First-principles data

amorphous Ga2O3, one He atom, at one cell's bottleneck, in a ring of 4 Ga and 4 O atoms, centred 1.83 Å from the nearest atom of the undisturbed glass, closest contact He to O 2.00 Å, at the transition state; r2SCAN+rVV10 (remark: a learned potential made the glass); QTAIM charge of He -0.05 e; maximum host-atom displacement 0.18 angstrom; energy cost of deforming the glass 0.18 eV
[Ga(CN)(H2O)5]2+ in water, octahedral, singlet, ligand bound by 1 C; ligand, in any protonation state: cyanide; ωB97M-V/SMD//B3LYP-D4 with no outer waters; IAO-derived charge on the gallium atom 1.27 e; net charge on the CN ligand from IAO population analysis -0.47 e; mean IAO fragment charge per aquo ligand 0.24 e; IAO partial charge of the most positively charged hydrogen atom 0.455 e
reaction Si(CF3)4⁺(g) → Si(CF3)3(g) + CF3⁺(g); ωB97M-V//ωB97X-D3(BJ) (remark: not checked against measurements; the ion is at best metastable); dissociation energy D_0 0.91 eV
elementary step SiOH* → OH* + Si* on the Si-terminated (110) surface of Mo3Si; rev-vdW-DF2 (remark: this method missed its lab check); activation barrier relative to the adsorbed reactant 0.44 eV